Simulation summary

Rh5PdAl6 (Immm) by r2SCAN (remark: elastically unstable) → elastic constant (C11) 337 GPa, elastic constant (C12) 168 GPa, elastic constant (C13) 102 GPa, elastic constant (C22) 295 GPa, elastic constant (C23) 170 GPa, elastic constant (C33) 331 GPa